Calculated properties

[DFT-PBEsol] cubic Li3La (#221) (remark: doubtful: the cell and its end members may not have kept one structure): enthalpy of mixing ΔH_mix with respect to pure Fm-3m lanthanum and Fm-3m lithium = 310.5 meV atom⁻¹
[DFT-PBEsol] LiLa (P4/mmm) (remark: doubtful: the cell and its end members may not have kept one structure): enthalpy of mixing ΔH_mix with respect to pure Fm-3m lanthanum and Fm-3m lithium = 169.8 meV atom⁻¹